Simulation summary

r²SCAN+rVV10 gives a surface O atom (bonded to Si, and to Si of the adsorbate; 0.1 Å above the adsorbate-free surface's top heavy atom) beside the adsorbed product of the step O-SiMe2(NMe2)* + iPrOH → O-SiMe2(OiPr)* + HNMe2 (earlier: SiMe2(NMe2)2 binds at O-H and loses NMe2 as HNMe2) on α-cristobalite SiO₂(101) surface with 4.9 single silanol groups per nm² (coverage 0.61 per nm²) (remark: the product may have lower forms) an internuclear distance of the oxygen-silicon bond of 1.60 Å and a d(O–Si_ads) of 1.62 Å.